DFT results

We ran DFT-r2SCAN on TiVAl2 (space group I4/mmm) and found that its ε′(633 nm) is 3.7 and its imaginary part of the dielectric function at 633 nm is 22.
When WIr (space group P4/mmm) is calculated with DFT-r2SCAN, the ε′(633 nm) is 3.5 and the imaginary part of the dielectric function at 633 nm is 29.
We ran DFT-r2SCAN on tetragonal AgAu$_5$ (space group No. 123) and found that its ε′(633 nm) is -12 and its imaginary part of the dielectric function at 633 nm is 1.4.
We ran DFT-r2SCAN on orthorhombic AgAuZn$_5$ (space group No. 74) and found that its ε′(633 nm) is -3.9 and its imaginary part of the dielectric function at 633 nm is 26.